First-principles data

* PdPtAgS3 [C2/m]: optB88-vdW highest zone-centre vibration of the computed cell 332.6 cm⁻¹